Computed values

[HSE] Zn2Si2SbAs3 (C2), Al on Si's site: charge-state transition level (-/0) referenced to the VBM = 0.02 eV, charge-state transition level (-/0) under the CBM = 1.36 eV
[r2SCAN with HSE06 band edges] NdSF (P4/nmm), S self-interstitial (remark: 4f levels left out): charge-state transition level (+/2+) referenced to the VBM = 0.65 eV, charge-state transition level (+/2+) under the CBM = 1.51 eV, charge-state transition level (0/+) referenced to the VBM = 0.70 eV, charge-state transition level (0/+) under the CBM = 1.45 eV
[HSE] diamond-cubic Ge (Fd3̄m), Ga substitutional adjacent to the F interstitial: charge-state transition level (2-/0) referenced to the VBM = 0.61 eV, charge-state transition level (2-/0) under the CBM = 0.13 eV
[HSE] Li₄GeO₄ (Cmcm), Sb-on-Ge substitution: charge-state transition level (0/+) referenced to the VBM = 3.87 eV, charge-state transition level (0/+) under the CBM = 2.33 eV, charge-state transition level (-/0) referenced to the VBM = 4.68 eV, charge-state transition level (-/0) under the CBM = 1.51 eV